DFT results

## the reaction Al(C2H5)3F* → Al(C2H5)3* + F* on Al-terminated D023-ZrAl3(110)
rev-vdW-DF2 results
remark: this method missed its lab check; further bonds break past the saddle
activation barrier from the adsorbed reactant: 0.88 eV